At the G₀W₀@r2SCAN, plus r2SCAN's shift by spin-orbit coupling level, orthorhombic CsLu7Se11 (space group Cmce) (on the r2SCAN+rVV10 structure) shows a calculated least direct gap of 2.82 eV.

According to RPBE, chalcopyrite AgInTe2 has a calculated least direct gap of 0.09 eV. As measured, AgInTe2 (I-42d) has a smallest direct gap of 1.12 eV (300 K, absorption).